First-principles data

crystal & space group & system & theory & remark & result \\
\hline
MgMn$_{5}$O$_{8}$ & I$\bar{4}$m2 & - & HSE06 & - & high-frequency dielectric constant 4.41; refractive index 2.10; n$_{max}$ − n$_{min}$ 0.268; sub-bandgap reflectance 0.126; α$_{el}$ 19.8 Å³ per formula unit \\
palladium disulfide & C2/m & n-type carriers & HSE06 with spin–orbit coupling & - & 900 K Seebeck coefficient when doped to 1e+18 carriers per cubic centimeter -355 uV/K; 900 K Seebeck coefficient when doped to 1e+19 carriers per cubic centimeter -494 uV/K; 900 K Seebeck coefficient when doped to 1e+20 carriers per cubic centimeter -311 uV/K; 900 K Seebeck coefficient when doped to 1e+21 carriers per cubic centimeter -140 uV/K \\
FeMg$_{2}$O$_{6}$Ta & R3 & at 300 K & r²SCAN+U & - & ω at 50% κ$_{ph}$ accumulation (100 nm grains) 87 cm⁻¹; ω at 90% κ$_{ph}$ accumulation (100 nm grains) 251 cm⁻¹ \\
Y2CSe & R3m & - & r2SCAN & - & maximum phonon wavenumber 544 cm⁻¹; maximum ω$_{LO}$(Γ) 539 cm⁻¹; DOS-weighted average phonon frequency ω$_{av}$ 216 cm⁻¹; Debye temperature from the mean phonon frequency 415 K; widest phononic band gap 19 cm⁻¹; zero-point energy 40.2 meV per atom \\
8H-barium manganite & P6$_{3}$/mmc & - & r²SCAN+U and HSE06 & - & highest infrared-active longitudinal optical mode frequency 729 cm⁻¹ \\
LiNdO$_{6}$Ti$_{2}$ & Pmc2$_{1}$ & - & r2SCAN & - & frequency of the most intense IR-active phonon 263 cm⁻¹; IR intensity of the most intense mode 2021 km/mol; summed IR intensity ΣI_IR 15607 km/mol; highest infrared-active longitudinal optical mode frequency 872 cm⁻¹ \\
α-cesium tin bromide & - & - & r²SCAN with spin–orbit coupling & The undoped crystal's own electrons and holes change the coefficient by 10 μV/K or more up to 10¹⁸ per cm³ at 600 K and up to 10¹⁸ at 900 K, and the second set's often at heavier doping and lower temperature too. Those values hang on the gap, and on giving electrons and holes the same relaxation time. r2SCAN usually makes a gap too narrow. HSE06 gives these bands a gap of 0.34 eV & intrinsic S at T = 300 K (DOS scattering model) 190 uV/K; intrinsic S at T = 600 K (DOS scattering model) 137 uV/K; intrinsic S at T = 900 K (DOS scattering model) 109 uV/K \\
Ba$_{2}$MoO$_{5}$ & I4mm & - & r2SCAN & - & static k value 16.0 \\
MnO$_{6}$SbSr$_{2}$ & I4/m & - & r²SCAN+U and HSE06 & - & high-frequency dielectric constant 4.28; ionic contribution to the dielectric constant 12.7; refractive index 2.07; n$_{max}$ − n$_{min}$ 0.075; sub-bandgap reflectance 0.121; α$_{el}$ 15.6 Å³ per formula unit \\
Cu$_{3}$GeSc$_{3}$Si$_{2}$ & P$\bar{6}$2m & - & r2SCAN & - & superconducting transition temperature for μ* = 0.10 0.00 K; superconducting transition temperature for μ* = 0.16 0.00 K \\
MnO$_{6}$Y$_{2}$Zn & P2$_{1}$/c & at 600 K & r²SCAN+U & - & 3rd-order/2nd-order force ratio in percent for thermal displacements with classical statistics 20; percentage share of four-phonon interactions in the scattering of heat-conducting phonons 12; percentage of κ$_{lat}$ carried by phonon coherences 26 \\
lanthanum oxycarbonate & C2/c & - & r2SCAN & - & root-mean-square displacement of La along one axis at 298 K 0.070 angstrom; root-mean-square displacement of C along one axis at 298 K 0.084 angstrom; root-mean-square displacement of O along one axis at 298 K 0.104 angstrom \\
InGaCrF6 & C2 & - & HSE06 & - & high-frequency dielectric constant 2.46; refractive index 1.57; n$_{max}$ − n$_{min}$ 0.013; sub-bandgap reflectance 0.049; α$_{el}$ 11.7 Å³ per formula unit \\
HgCdTe2 & Cm & - & r²SCAN+rVV10 and r²SCAN & - & longitudinal piezoelectric e constant maximised over direction 0.11 C/m²; maximum longitudinal piezoelectric coefficient d$_{33}$* 3.8 pC/N; maximum piezoelectric strain constant in shear 8.0 pC/N; magnitude of the piezoelectric charge constant under hydrostatic pressure 1.4 pC/N; largest longitudinal piezoelectric voltage constant 27.7 mV m/N; largest squared thickness coupling factor 0.1 % \\
Ba$_{3}$Hf$_{2}$O$_{5}$S$_{2}$ & I4/mmm & - & r2SCAN & - & u$_{rms}$ of Ba along c at 298 K 0.095 angstrom; root mean square atomic displacement (Ba, ⊥ c, 298 K) 0.079 angstrom; u$_{rms}$ of Hf along c at 298 K 0.060 angstrom; root mean square atomic displacement (Hf, ⊥ c, 298 K) 0.060 angstrom; u$_{rms}$ of O along c at 298 K 0.092 angstrom; root mean square atomic displacement (O, ⊥ c, 298 K) 0.087 angstrom \\
Cu$_{4}$Ge & I4/m & - & r2SCAN & - & superconducting transition temperature for μ* = 0.10 0.00 K; superconducting transition temperature for μ* = 0.16 0.00 K \\
AgSiP & R3m & - & r2SCAN & - & powder d$_{eff}$ 16.2 pm/V; maximum SHG coefficient d for parallel pump and harmonic polarizations 28.1 pm/V; Miller's ratio 0.013 pm/V \\
Ga$_{6}$O$_{14}$Sr$_{5}$ & P2$_{1}$/c & - & r2SCAN & - & frequency of the most intense IR-active phonon 515 cm⁻¹; IR intensity of the most intense mode 1756 km/mol; summed IR intensity ΣI_IR 13539 km/mol; highest infrared-active longitudinal optical mode frequency 766 cm⁻¹ \\
In3CrO6 & R-3 & at 300 K & r²SCAN+U & - & 3rd-order/2nd-order force ratio in percent for thermal displacements with classical statistics 15; percentage share of four-phonon interactions in the scattering of heat-conducting phonons 3; percentage of κ$_{lat}$ carried by phonon coherences 3 \\
P$_{4}$Sr$_{3}$ & Fdd2 & - & r²SCAN+rVV10 & - & pressure coefficient of the highest-frequency mode 7.3 cm-1/GPa; mode Grüneisen parameter γ(ω$_{max}$) 0.86; minimum mode Grüneisen parameter for frequencies at or above 50 cm-1 0.4; bulk modulus 48 GPa \\
RhSiTe3 & R-3 & - & r²SCAN+rVV10 & - & maximum phonon wavenumber 504 cm⁻¹; DOS-weighted average phonon frequency ω$_{av}$ 172 cm⁻¹; Debye temperature from the mean phonon frequency 330 K; widest phononic band gap 137 cm⁻¹; zero-point energy 32.0 meV per atom; gravimetric heat capacity at constant volume (298 K) 0.225 kJ/(kg K) \\
Ca$_{2}$Ir$_{3}$Zr & P6$_{3}$/mmc & - & r2SCAN & - & Drude plasma frequency in the a direction 3.7 eV; ħω_p,c 3.9 eV \\
BNa$_{2}$O$_{5}$U & Cmcm & - & r²SCAN+U & - & rms vibrational amplitude of Na in the a direction at 298 K 0.129 angstrom; r.m.s. amplitude of vibration of sodium parallel to the b axis at 298 K 0.208 angstrom; u$_{rms}$ of Na along c at 298 K 0.136 angstrom; rms vibrational amplitude of U in the a direction at 298 K 0.082 angstrom; r.m.s. amplitude of vibration of uranium parallel to the b axis at 298 K 0.062 angstrom; u$_{rms}$ of U along c at 298 K 0.060 angstrom \\
BaO$_{7}$Te$_{2}$Zn & Ama2 & - & r2SCAN & - & NN Te–O separation 1.86 angstrom; NN Zn–O separation 2.01 angstrom; NN Ba–O separation 2.80 angstrom \\
SmSnF$_7$ & P2$_1$/c & for T = 600 K & r2SCAN & - & κ$_{L}$ along a 1.3 W/(m·K); b-direction phonon thermal conductivity k$_{ph}$ 1.3 W/(m·K); lattice thermal conductivity along [001] 1.4 W/(m·K) \\
Y4N2SeS2 & C2/m & electrons & r²SCAN with spin–orbit coupling & - & 900 K Seebeck coefficient when doped to 1e+18 carriers per cubic centimeter -672 uV/K; 900 K Seebeck coefficient when doped to 1e+19 carriers per cubic centimeter -474 uV/K; 900 K Seebeck coefficient when doped to 1e+20 carriers per cubic centimeter -276 uV/K; 900 K Seebeck coefficient when doped to 1e+21 carriers per cubic centimeter -84 uV/K \\
BaGa$_{4}$O$_{7}$ & Pmn2$_{1}$ & n-type carriers & HSE06 with spin–orbit coupling & - & largest ratio of power factor to scattering time at 300 K 2.5 ×10¹⁰ W/(m K² s); largest ratio of power factor to scattering time at 600 K 6.9 ×10¹⁰ W/(m K² s); largest ratio of power factor to scattering time at 900 K 13 ×10¹⁰ W/(m K² s) \\
BaGeP2 & I-42d & at 600 K & r²SCAN+rVV10 & - & κ$_{L}$ along a 1.0 W/(m·K); b-direction phonon thermal conductivity k$_{ph}$ 1.0 W/(m·K); lattice thermal conductivity along [001] 0.63 W/(m·K) \\
BiZn2SbO6 & R3 & - & r2SCAN & - & high-frequency dielectric constant 4.59; ionic contribution to the dielectric constant 23.1; refractive index 2.14; n$_{max}$ − n$_{min}$ 0.025; sub-bandgap reflectance 0.132; α$_{el}$ 17.2 Å³ per formula unit \\
GeIn$_{4}$S$_{4}$ & Pa$\bar{3}$ & at 300 K & r2SCAN & - & cutoff frequency for 50% of the phonon heat transport 23 cm⁻¹; cutoff frequency for 90% of the phonon heat transport 44 cm⁻¹ \\
Ag2SiO3 & P212121 & - & r²SCAN with spin–orbit coupling & The undoped crystal's own electrons and holes change the coefficient by 10 μV/K or more up to 10¹⁹ per cm³ at 900 K, and the second set's often at heavier doping and lower temperature too. Those values, of which some even have their sign reversed, hang on the gap, and on giving electrons and holes the same relaxation time. r2SCAN usually makes a gap too narrow. HSE06 gives these bands a gap of 2.00 eV & undoped electrical conductivity over relaxation time along the a axis at 600 K 0.00057 ×10¹⁸ per Ω m s; undoped electrical conductivity over relaxation time along the a axis at 900 K 0.026 ×10¹⁸ per Ω m s; intrinsic b-axis conductivity per unit relaxation time (σ$_{b}$/τ) at T = 600 K 0.00045 ×10¹⁸ per Ω m s; intrinsic b-axis conductivity per unit relaxation time (σ$_{b}$/τ) at T = 900 K 0.021 ×10¹⁸ per Ω m s; intrinsic σ/τ along c at 600 K 0.00059 ×10¹⁸ per Ω m s; intrinsic σ/τ along c at 900 K 0.028 ×10¹⁸ per Ω m s \\
stannite copper cobalt tin sulfide & - & - & r²SCAN and PBEsol+U & - & C$_{11}$ 105 GPa; C$_{12}$ 68.0 GPa; C$_{13}$ 63.3 GPa; C$_{33}$ 103 GPa; C$_{44}$ 44.0 GPa; C$_{66}$ 48.7 GPa \\